Simulation summary

wurtzite GaN [P63mc], Li on Ga's site next to interstitial H, charge 0, spin 1/2, about Cs symmetry, nucleus: Li with 4 N at 1.89 to 2.39 Å, 1 H at 1.90 Å and 3 Ga at 2.59 to 2.69 Å, part of the defect, 2.12 Å from the atom with the most spin by r2SCAN on HSE06 geometries -> isotropic hyperfine constant a(⁷Li) -6.60 MHz, ⁷Li dipolar hyperfine coupling T (A∥ = a_iso + 2T) 3.23 MHz, e²qQ/h for ⁷Li 0.41 MHz, net unpaired spin inside the atomic Voronoi polyhedron 0.025 electrons
monoclinic Ga₂O₃, Fe at the Ga position paired with Li at the Ga position, charge -1, spin 2, on the Ga site with 4 O at a mean 1.84 Å and the Ga site with 6 O at a mean 2.00 Å, about C1 symmetry, nucleus: Li with 4 O at 1.83 to 2.09 Å, part of the defect, 3.4 Å from the atom with the most spin by DD-PBE0 on HSE06 geometries -> isotropic hyperfine constant a(⁷Li) 0.28 MHz, ⁷Li dipolar hyperfine coupling T (A∥ = a_iso + 2T) 0.81 MHz, e²qQ/h for ⁷Li -0.15 MHz, net unpaired spin inside the atomic Voronoi polyhedron 0.002 electrons
m-HfO₂, Lu at the Hf position paired with Li at an interstitial site, charge +1, spin 1/2, about C1 symmetry, nucleus: Li with 5 O at 1.80 to 2.31 Å, 2 Hf at 2.48 to 2.75 Å and 1 Lu at 2.60 Å, part of the defect, 3.43 Å from the atom with the most spin by DD-PBE0 on HSE06 geometries -> isotropic hyperfine constant a(⁷Li) -0.43 MHz, ⁷Li dipolar hyperfine coupling T (A∥ = a_iso + 2T) 0.59 MHz, e²qQ/h for ⁷Li 0.29 MHz, net unpaired spin inside the atomic Voronoi polyhedron 0.000 electrons
AlN, Li at the Al position paired with H at an interstitial site, charge 0, spin 1/2, about Cs symmetry, nucleus: Li with 1 H at 1.83 Å, 4 N at 1.88 to 2.26 Å and 3 Al at 2.50 to 2.62 Å, part of the defect, 2.1 Å from the atom with the most spin by PBEsol on HSE06 geometries -> isotropic hyperfine constant a(⁷Li) -8.50 MHz, ⁷Li dipolar hyperfine coupling T (A∥ = a_iso + 2T) 3.10 MHz, e²qQ/h for ⁷Li 0.38 MHz, net unpaired spin inside the atomic Voronoi polyhedron 0.032 electrons